{"compound": "aqueous cleavage of the Si-Si bond of SiH(OSiH3)(SiH3)-SiH3 (a cluster model of silicon's native oxide) by water", "system": "associative pathway in pure water, 3 extra explicit H2O", "method": "ωB97M-V/SMD//B3LYP-D4", "remark": "this method missed its lab check; the change with temperature is unreliable", "Gibbs free energy barrier at 80 °C (largest rise from the reactants or any preceding minimum) [kJ mol⁻¹]": 115.3, "base-10 logarithm of the per-bond Eyring rate (s⁻¹) in neat water at 80 °C": -4.2, "Gibbs free energy barrier at 160 °C (largest rise from the reactants or any preceding minimum) [kJ mol⁻¹]": 128.7, "base-10 logarithm of the per-bond Eyring rate (s⁻¹) in neat water at 160 °C": -2.6}
{"compound": "the aqueous cleavage of the P-O bond of [PH(O)2-OCH2CH3]⁻ by acid hydrolysis with H3O⁺", "system": "3 further explicit waters, etchant at 1 mol/L, direct path with no adduct", "method": "ωB97M-V/SMD//B3LYP-D4", "remark": "this method missed its lab check; the change with temperature is unreliable", "Gibbs free energy barrier at 80 °C (largest rise from the reactants or any preceding minimum) [kJ mol⁻¹]": 113.6, "decadic logarithm of the Eyring–Polanyi rate per bond in s⁻¹ at 80 °C with etchant at 1 mol dm⁻³": -3.9, "Gibbs free energy barrier at 160 °C (largest rise from the reactants or any preceding minimum) [kJ mol⁻¹]": 128.4, "decadic logarithm of the Eyring–Polanyi rate per bond in s⁻¹ at 160 °C with etchant at 1 mol dm⁻³": -2.5}
{"compound": "Si-Si bond scission by OH⁻(aq) in Si(OSiH3)3-SiH3 (a molecular model of Si under native oxide)", "system": "with 3 extra explicit water molecules and 1 M etchant, via an associative route", "method": "ωB97M-V/SMD//B3LYP-D4", "remark": "this method missed its lab check; the change with temperature is unreliable", "Gibbs free energy barrier at 80 °C (largest rise from the reactants or any preceding minimum) [kJ mol⁻¹]": 54.3, "decadic logarithm of the Eyring–Polanyi rate per bond in s⁻¹ at 80 °C with etchant at 1 mol dm⁻³": 4.8}
{"compound": "aqueous cleavage of the Si-H bond of SiH(SiH3)2-H (a cluster model of silicon) by HF with HCl", "system": "3 additional explicit water molecules, 1 M preassociated etchant, direct pathway without adduct formation", "method": "ωB97M-V/SMD//B3LYP-D4", "remark": "this method missed its lab check; the change with temperature is unreliable", "Gibbs free energy barrier at 80 °C (largest rise from the reactants or any preceding minimum) [kJ mol⁻¹]": 105.3, "log10 of the per-bond transition state theory rate in s⁻¹ at 80 °C with 1 M preformed etchant complex": -2.7}
{"compound": "aqueous cleavage of the Si-O bond of Si(CH3)3-OSi(OH)3 (a cluster model of a silylated oxide or low-k film) by water", "system": "model with 3 extra explicit waters, reacting directly in pure water without forming an adduct", "method": "ωB97M-V/SMD//B3LYP-D4", "remark": "this method missed its lab check; the change with temperature is unreliable", "Gibbs free energy barrier at 80 °C (largest rise from the reactants or any preceding minimum) [kJ mol⁻¹]": 153.4, "base-10 logarithm of the per-bond Eyring rate (s⁻¹) in neat water at 80 °C": -9.8, "Gibbs free energy barrier at 160 °C (largest rise from the reactants or any preceding minimum) [kJ mol⁻¹]": 166.4, "base-10 logarithm of the per-bond Eyring rate (s⁻¹) in neat water at 160 °C": -7.1}
{"compound": "aqueous-phase reaction of HF2⁻ with the hydrogen-terminated Si10 cage that cleaves the SiH2-Si bond at an edge site representing the (100) surface", "system": "with 3 extra explicit water molecules and 1 M etchant, via an associative route", "method": "ωB97M-V/SMD//B3LYP-D4", "remark": "this method missed its lab check; the change with temperature is unreliable; rough, as its top isn't a saddle; B3LYP-D4 and ωB97M-V disagree, so the saddle may be misplaced", "Gibbs free energy barrier at 80 °C (largest rise from the reactants or any preceding minimum) [kJ mol⁻¹]": 101.8, "decadic logarithm of the Eyring–Polanyi rate per bond in s⁻¹ at 80 °C with etchant at 1 mol dm⁻³": -2.2}
{"compound": "Si-O bond breaking in silicon oxynitride (modeled by the cluster Si(NHSiH3)(OSiH3)(OH)-OSiH3) by H2O with assistance from H3PO4 in aqueous solution", "system": "with 3 extra explicit water molecules and 1 M etchant, via an associative route", "method": "ωB97M-V/SMD//B3LYP-D4", "remark": "this method missed its lab check; the change with temperature is unreliable", "Gibbs free energy barrier at 80 °C (largest rise from the reactants or any preceding minimum) [kJ mol⁻¹]": 91.6, "decadic logarithm of the Eyring–Polanyi rate per bond in s⁻¹ at 80 °C with etchant at 1 mol dm⁻³": -0.7, "Gibbs free energy barrier at 160 °C (largest rise from the reactants or any preceding minimum) [kJ mol⁻¹]": 109.9, "decadic logarithm of the Eyring–Polanyi rate per bond in s⁻¹ at 160 °C with etchant at 1 mol dm⁻³": -0.3}
{"compound": "reaction of the HF2⁻ anion with GeH(SiH3)F–SiH3 (model compound for SiGe) that cleaves the Ge–Si linkage in water", "system": "with 3 extra explicit water molecules and 1 M etchant, via an associative route", "method": "ωB97M-V/SMD//B3LYP-D4", "remark": "this method missed its lab check; the change with temperature is unreliable; rough, as its top isn't a saddle; ωB97M-V's barriers for Ge and SiGe are far above those from measured etch rates", "Gibbs free energy barrier at 80 °C (largest rise from the reactants or any preceding minimum) [kJ mol⁻¹]": 152.0, "decadic logarithm of the Eyring–Polanyi rate per bond in s⁻¹ at 80 °C with etchant at 1 mol dm⁻³": -9.6}
{"compound": "aqueous reaction of water with the Ta2O5 model cluster TaO(OH)2-OTaO(OH)2 that breaks the Ta–O bond", "system": "model with 3 extra explicit waters, bond hydrolysis in pure water", "method": "ωB97M-V/SMD//B3LYP-D4", "remark": "this method missed its lab check; the change with temperature is unreliable; the metal has fewer neighbors than in many solids, so may react far more easily than its film; the metal may hold too few waters; ωB97M-V's barriers on metals are below measured ones; forms with a further bridge, which can be much lower, were left out", "Gibbs free energy barrier at 80 °C (largest rise from the reactants or any preceding minimum) [kJ mol⁻¹]": 62.6, "base-10 logarithm of the per-bond Eyring rate (s⁻¹) in neat water at 80 °C": 3.6, "Gibbs free energy barrier at 160 °C (largest rise from the reactants or any preceding minimum) [kJ mol⁻¹]": 63.1, "base-10 logarithm of the per-bond Eyring rate (s⁻¹) in neat water at 160 °C": 5.4}
{"compound": "Si-O bond breaking by HF in the water-solvated Si(CH3)2(OH)-OSi(OH)3 cluster model of a low-permittivity organosilicate", "system": "with 3 extra explicit water molecules and 1 M etchant, via an associative route", "method": "ωB97M-V/SMD//B3LYP-D4", "remark": "this method missed its lab check; the change with temperature is unreliable", "Gibbs free energy barrier at 80 °C (largest rise from the reactants or any preceding minimum) [kJ mol⁻¹]": 96.0, "decadic logarithm of the Eyring–Polanyi rate per bond in s⁻¹ at 80 °C with etchant at 1 mol dm⁻³": -1.3}
{"compound": "aqueous cleavage of the Ge-H bond of GeH(GeH3)2-H (a cluster model of germanium) by HF with HCl", "system": "3 additional explicit water molecules, 1 M preassociated etchant, direct pathway without adduct formation", "method": "ωB97M-V/SMD//B3LYP-D4", "remark": "this method missed its lab check; the change with temperature is unreliable; ωB97M-V's barriers for Ge and SiGe are far above those from measured etch rates", "Gibbs free energy barrier at 80 °C (largest rise from the reactants or any preceding minimum) [kJ mol⁻¹]": 129.6, "log10 of the per-bond transition state theory rate in s⁻¹ at 80 °C with 1 M preformed etchant complex": -6.3}
{"compound": "aqueous-phase reaction of OH⁻ with the hydrogen-terminated Si10 cage that cleaves the SiH(OH)-Si bond at an edge site representing the (100) surface", "system": "with 3 extra explicit water molecules and 1 M etchant, via an associative route", "method": "ωB97M-V/SMD//B3LYP-D4", "remark": "this method missed its lab check; the change with temperature is unreliable", "Gibbs free energy barrier at 80 °C (largest rise from the reactants or any preceding minimum) [kJ mol⁻¹]": 58.8, "decadic logarithm of the Eyring–Polanyi rate per bond in s⁻¹ at 80 °C with etchant at 1 mol dm⁻³": 4.2}